DFT results

Task: estimate the GGA-PBEsol result for Al₅InP₄As₂ [Cm, No. 8].
Answer: V/N 22.0 Å^3/atom

Task: estimate the GGA-PBEsol result for cadmium orthostannate (Cd₂SnO₄) [Pbam, No. 55].
Answer: polycrystalline shear modulus in the Voigt-Reuss-Hill approximation 47.46 GPa and polycrystalline Young's modulus (Hill) 128.7 GPa

Task: estimate the GGA-PBEsol result for the GaB₂N₃(100) surface [Imm2, No. 44] (slab thickness = 4.1 Å).
Answer: surface formation energy 2.14 J m⁻²

Q: What does r²SCAN give for HfCoNiSi₂ [P4/nmm, No. 129]?
A: The a is 3.708 Å, the lattice parameter c is 9.578 Å, the ρ is 8.882 g/cm^3, the nearest-neighbor distance averaged over all atoms is 2.356 Å and the shortest interatomic distance d_min is 2.225 Å.

Task: estimate the HSE06@PBE result for a sheet of Hf2ZrS6 [C2/m] (1 layer).
Answer: computed energy gap 2.09 eV

Task: estimate the GGA-PBE result for a Ti atom occupying an In lattice site in InGaAsSb [R3m, No. 160] (1 in every 7 substituted).
Answer: a 4.372 Å, lattice parameter c 21.45 Å, average of the 4 shortest interatomic distances from the doping site 2.594 Å and relative change in volume per atom -1.002 %

Q: What does DFT-LDA give for InGa₅As₆ [P3m1, No. 156] (remark: doubtful: it includes the strain energy of another functional's geometry)?
A: The formation enthalpy is -0.27 eV per atom.

Q: What does PET-OMat-S (machine-learned potential) give for W2Co3Ir [R-3m] (remark: doubtful: the cell and its end members may not have kept one structure)?
A: The E_mix (ref. WCo₂ and WIr₂, both Fd-3m) is -66.47 meV per atom.

Q: What does GGA-PBEsol give for CuIn2S4 [I41/amd] (remark: doubtful)?
A: The mean density of states in a window of roughly ±0.4 eV centred on EF is 0.527 states/eV per atom.

Task: estimate the GGA-PBE result for a Pb atom occupying an Al lattice site in Hf₂CuAl₃ [R-3m, No. 166] (1 in every 12 substituted).
Answer: energy of substitution 1.84 eV

Q: What does GGA-PBEsol give for the O3-potassium chromium disulfide(11-20) surface (slab thickness = 3.6 Å)?
A: The workfunction is 3.27 eV.

Task: estimate the optB88-vdW result for HfZrBr₇Cl [P1, No. 1].
Answer: E_mix (ref. HfZrCl₈ and HfZrBr₈, both P2) 1.080 meV per atom

Task: estimate the GGA-PBEsol result for a neutral O interstitial in HfTaNbC3 [I4mm] (30-atom cell).
Answer: mean density of states in a window of roughly ±0.4 eV centred on EF 0.280 states/eV per atom

Task: estimate the DFT-LDA result for Ti substituting for V in AlB2-type VB2 [P6/mmm] (1 in 8).
Answer: mean density of states in a window of roughly ±0.4 eV centred on EF 0.401 states/eV per atom

Q: What does r²SCAN give for the (100) surface of HfTiO4 [Pmma] (7.8 Å film)?
A: The electron affinity (EA) is 4.27 eV.

Task: estimate the GGA-PBEsol result for rock-salt silver(I) chloride.
Answer: a 5.449 Å, ρ 5.885 g/cm^3, nearest-neighbor distance averaged over all atoms 2.724 Å and shortest interatomic distance d_min 2.724 Å
In experiments on AgCl (Fm-3m), a = 5.55 Å (cubic) and the density is 5.5 g/cm³ (cerargyrite, NaCl type).

Q: What does GGA-PBE give for a neutral In vacancy in a sheet of InGaSe₂ (32-atom host supercell, chemical potentials taken from the elemental phases)?
A: The formation energy is 2.82 eV.

Q: What does DFT-LDA give for CoNi₂Si₆ [I4/mmm, No. 139]?
A: The mean density of states in a window of roughly ±0.2 eV centred on EF is 0.174 states/eV per atom.

Q: What does GGA-PBE give for the KRbAu₂(110) surface [Fm-3m, No. 225] (slab thickness = 11.6 Å)?
A: The nearest-neighbor distance averaged over all atoms is 3.474 Å, the slab thickness between the outermost nuclei is 9.042 Å and the shortest interatomic distance d_min is 3.414 Å.

Task: estimate the SevenNet-l3i5 (machine-learned potential) result for the MgCdZn₂Te₄(010) surface [Cm, No. 8] (slab thickness = 4.5 Å).
Answer: surface formation energy 0.17 J m⁻²

Task: estimate the HSE06@PBE result for the Ca₃BN₃(110) surface [P4/mmm, No. 123] (slab thickness = 5.1 Å).
Answer: ionization potential 3.68 eV

Task: estimate the DFT-LDA result for zirconium germanate (ZrGeO₄) [Cmmm, No. 65].
Answer: static dielectric constant ε0 22.4

Q: What does rev-vdW-DF2 give for a sheet of WMoSe4 [C2/m] (1 layer)?
A: The electron affinity (EA) is 3.88 eV.

Q: What does GGA-PBEsol give for a neutral Mo vacancy in NbWMo [P3m1, No. 156] (27 atoms per supercell)?
A: The mean density of states in a window of roughly ±0.4 eV centred on EF is 0.653 states/eV per atom.